Calculations on tin dioxide in P3221, no. 154 with DFT-r2SCAN yield a formation energy per atom of -1.47 eV per atom. Experiment gives SnO2 (tetragonal, P42/mnm) a formation enthalpy of -580.7 kJ/mol (298 K).

Calculations on Co2Ni3CuAl6 in Pmm2, no. 25 with DFT-PBEsol yield a formation energy per atom of -0.59 eV per atom.